First-principles data

We ran DD-PBE0 on HSE06 geometries on a Ta dopant on a Si site (Ta_Si) in 4H-CSi (4H polytype, charge 0, spin 1/2, on the quasi-cubic site of Si, about C1 symmetry, nucleus: Si with 4 C at 1.87 to 1.91 Å, 2.99 Å from the atom with the most spin) (remark: not fully relaxed; rough, as it's sensitive to the k-mesh; the isotropic part lacks core polarization) and found that its Si-29 contact hyperfine constant is -32.5 MHz and its anisotropic ²⁹Si hyperfine constant b (A∥ = a + 2b) is -0.90 MHz.